DFT results

NaMg6AlGe3O13(OH)F [P-1] | HSE06 | HSE06 IIR of the most intense line 1447 km/mol per formula unit | total IR intensity per unit volume (HSE06) 45.99 km/mol per Å³ | HSE06-calculated ratio of the strongest infrared line's strength to the summed strength of all lines 10 % | highest Γ-point phonon frequency without LO–TO splitting (HSE06) 3880 1/cm